Cd3SiO5 (101) surface in P4/nmm by r²SCAN+rVV10 (remark: may be polar) -> surface energy 1.72 J/m²
Sr2SeBr2 in P-3m1 by the study of doping limits (r²SCAN+rVV10, against HSE06's band edges) -> n-type doping limit below the conduction-band bottom -0.74 eV, p-type doping limit above the valence-band top 0.99 eV
AgBiO2 in P21/m by r²SCAN+D4 -> volume 17.5 Å³ per atom
V5Ru in Cmmm by r2SCAN meta-GGA (remark: 46% if the elements aren't told apart) -> share of the equilibrium shape on its main form of face 22 %
Mg2PtGe2 in C2/m by r2SCAN meta-GGA -> density 7.10 g/cm³, energy above competing phases 27 meV/atom, cohesive energy 3.85 eV/atom, states at Fermi level 0.27 per eV per atom
Sr2Fe2OSe2F2 in I4/mmm, Ga interstitial by r2SCAN meta-GGA -> volume that one added Ga atom takes up 25.9 Å³, change of the cell's net moment with one Ga atom added 3 μB
Sb2Se3 in R-3m by HSE06+D3 -> density 6.27 g/cm³, energy above competing phases 21 meV/atom; vs experiment: Sb2Se3 (Pnma): density = 5.848 g/cm³
W7Mo24Pt (211) surface in Fm-3m by DFT (PBEsol) -> surface energy 3.32 J/m²
CaCo3(P2O7)2 in P21/c by r²SCAN+U -> magnetic moment 0.00 μB per atom
rocksalt MgS in Fm-3m by AFQMC on the volume (against r²SCAN) -> correction by AFQMC to the volume -1.2 %
Hf4C3 in R-3m by DFT (PBEsol) -> bulk modulus 186 GPa
Sr23ScZr4O32 in Cmmm by r²SCAN0 -> formation energy -3.14 eV per atom